Calculated properties

formula & symmetry & method & result \\
\hline
TiTa$_{2}$B$_{4}$ & Immm & r2SCAN meta-GGA & calculated density 10.65 g/cm³; energy above the convex hull of competing phases 15 meV per atom; cohesive energy (E$_{coh}$) 7.45 eV/atom; Fermi-level density of states 0.18 per eV per atom \\
C9H11O2N3S & Cc & r²SCAN+D4 & calculated band gap 2.65 eV \\